First-principles data

Compound, Space group, Method, Atomic volume [Å³ per atom]
Na₄Cl₃Br, Pm3̄m, PBEsol, 23